Computed values

Formula; Symmetry; Theory; Remark; Enthalpy of formation [eV per atom]
Pd5SiP; P4/mmm; r²SCAN; -; -0.5
Cu2TlAlS4; I-42m; PBEsol; -; -0.5
BeZn3Se3Te; R3m; PET-OMat-S (machine-learned potential); -; -0.6
ordered AgBTe0.5Se1.5; C2; SevenNet-l3i5 (machine-learned potential); -; 0.0
TaMo3CN3; P3m1; r²SCAN; doubtful: it includes the strain energy of another functional's geometry; -0.3
ordered Si0.5Ge0.125Sn0.375; Cm; MS2; doubtful: it includes the strain energy of another functional's geometry; 0.2
YCoH6; R-3m; RPA@r2SCAN; -; -0.3
CsRb2Au3Bi2; R-3m; PBEsol+D3; doubtful: it includes the strain energy of another functional's geometry; -0.3
Sc4TiC4; I4/m; PBEsol; -; -0.5
TiIn3; I4/mmm; HSE06; -; -0.1
Ca2Ga3Ge; Cm; PET-OMAD-S (machine-learned potential); -; -0.5
ordered TaNbGe0.5Si0.5; P4mm; PBEsol; -; -0.4
CaLaSi2; Cmcm; LDA; doubtful: it includes the strain energy of another functional's geometry; -0.7
ordered Cd0.2Hg0.8Se0.4Te0.6; R3m; LAK; doubtful: it includes the strain energy of another functional's geometry; -0.1
CsLi2BiBr6; R-3; r2SCAN+D4; -; -1.6
MgAg2SnSSe3; Cm; MACE-MPA-0 (machine-learned potential); -; -0.5